First-principles data

free sheet of graphene, recoil ejection of C from the surface, kick 25° from the outward normal at a random open azimuth to the C atom, which has 3 C-C bonds to the surface and is outermost, 3.91 nm² cell at 0 K, one trajectory after a recoil of 22.07 eV / r2SCAN molecular dynamics / ΔPE at 3.43 fs 3.46 eV / ΔPE at 6.77 fs 8.18 eV / ΔPE at 10.79 fs 11.83 eV / ΔPE at 14.86 fs 13.78 eV / ΔPE at 20.75 fs 15.64 eV / ΔPE at 27.84 fs 16.96 eV
the reaction Ru(MeCp)2* + H* → Ru(MeCp)* + MeCpH* on Ru(0001) precovered with 10.1 H per nm², 1.59 nm² cell, MeCpH: 1-methylcyclopentadiene / RPBE//rev-vdW-DF2 (remark: the search may have missed a lower arrangement of the layer; the path may rise further; only an estimate, as no saddle converged) / activation barrier with respect to the separately adsorbed reactants 1.44 eV
O vacancy with added H and F near the interface of monoclinic HfO2(001) on amorphous SiO2, m-HfO₂ side of interface 1, defect-interface separation 0.2 Å / r2SCAN (remark: one site in one model; not checked against measurements) / E_b relative to isolated H and F atoms (positive if bound), charge state q = +1 before and after binding 7.79 eV / E_b relative to isolated H and F atoms (positive if bound), charge state q = 0 before and after binding 8.91 eV / binding energy (positive if bound) relative to a free H atom and a free F atom (Fermi level at the CBM of monoclinic HfO2) 8.92 eV
amorphous In-Ga oxide (In:Ga = 1:2), Ga atom (bonded to 5 O; 2.31 Å from the defect) at interstitial H (charge +1; as a hydroxyl; nearest metals Ga at 2.3 Å, In at 2.4 Å, In at 2.6 Å, Ga at 2.7 Å and In at 2.9 Å) / r2SCAN (remark: such values missed their lab check; a learned potential made the glass) / NQCC C_Q for Ga-71 -15.2 MHz / quadrupolar asymmetry 0.86